Calculated properties

## amorphous Si3N4 with 4.3 NH2 and 4.3 NH per nm², reaction BuCCH → C6H10* (in which the surface's Si-N bond parts; BuCCH = 1-hexyne), 1.16 nm² cell, gas at 10 Pa
transition-state theory on HSE06-D3(BJ)//r²SCAN+rVV10 results
remark: r2SCAN+rVV10 missed its lab check on sticking probabilities; its edge-sharing tetrahedra may be unusually reactive; one patch of a glass that a learned potential made; the slab has a lower form; with estimated vibrations
log10(r_net / s⁻¹) per site at 150 °C, competing reactions neglected: -18.1
log10(r_net / s⁻¹) per site at 250 °C, competing reactions neglected: -14.8
log10(r_net / s⁻¹) per site at 350 °C, competing reactions neglected: -12.6
log10(r_net / s⁻¹) per site at 450 °C, competing reactions neglected: -10.9

## amorphous WO3 with 4.1 OH per nm² (a model of tungsten's native oxide), reaction [C4H9O3P]H* + MoCl5 → [C4H9O3P]MoCl4* + HCl at a full inhibitor layer of butylphosphonic acid (bound by BuPO3H2 + OH* → PC4H10O3* + H2O; 1.4 per nm²), less one molecule per cell,, 1.46 nm² cell, gas at 10 Pa
transition-state theory on HSE06-D3(BJ)//r²SCAN+rVV10 results
remark: not checked against measurements; from a constrained structure, not a true saddle; one patch of a glass that a learned potential made; the true top may be higher; with estimated vibrations
log10(r_net / s⁻¹) per site at 250 °C, competing reactions neglected: 4.1
log10(r_net / s⁻¹) per site at 400 °C, competing reactions neglected: 3.7
log10(r_net / s⁻¹) per site at 550 °C, competing reactions neglected: 3.1